formula; space group; theory; isotropic shear modulus μ (Hill approximation) [GPa]; Young's modulus E in the Hill approximation [GPa]; elastic tensor component C11 [GPa]; elastic tensor component C12 [GPa]; elastic tensor component C44 [GPa]; Poisson's ratio νH in the Hill approximation
HfRh3B; Pm-3m; r²SCAN; 111.5; 290.2; 436.7; 148.3; 93.73; 0.302